Crystal	Space group	Functional	Result
CdAgSr₂BaS₃F₃	No. 115	GLLB-SC	calculated E_g (GLLB-SC) 2.97 eV
Ni3Al2Si3	Pmmn	r2SCAN meta-GGA	total magnetic moment per atom 0.00 Bohr magnetons per atom
lithium metaborate	No. 122	G0W0@r2SCAN	calculated direct QP gap (G₀W₀+SOC) 10.92 eV; calculated offset of the smallest direct gap above the band gap in G0W0 with SOC 0.09 eV
double perovskite MoZnBa₂O₆	-	r2SCAN, with faces that a learned potential relaxed and DFT didn't	E_f (5 nm NP, from slabs relaxed by MLIP, not DFT) -2.479 eV atom⁻¹
wolframite-type nickel(II) molybdate (0 1 0) surface	-	r2SCAN meta-GGA	valence band maximum below the vacuum level 6.40 eV
TaTi₂₄N₂₆	No. 156	r2SCAN meta-GGA	calculated density 5.79 g/cm^3; energy relative to competing phases 40 meV/atom; cohesive energy (E_coh) 6.66 eV atom⁻¹; density of states at the Fermi energy 0.40 per eV per atom
Nb₃Ta₂BaRbO₉	No. 99	r2SCAN meta-GGA	E_form -2.70 eV atom⁻¹
TlSb3(N3)12	P1	r2SCAN meta-GGA	high-frequency dielectric constant ε_∞ (r2SCAN) 4.46